Crystal, Case, Functional, Remark, Initial-state Bader charge of In (no core hole) [e], q_Bader(In) with the core hole (hole charge included) [e]
"hydroxylated bixbyite In2O3(111), with 3.4 bridging OH per nm²", "surface In atom (bonded to 5 O, and to N of the adsorbate; 1.3 Å below the adsorbate-free surface's top heavy atom) beside the adsorbed product of the step O-H* + SiH2(NEt2)2 → O-SiH2(NEt2)* + HNEt2, coverage 0.56 per nm²", r²SCAN on r²SCAN+rVV10 geometries, the product may have lower forms, 1.90, 2.30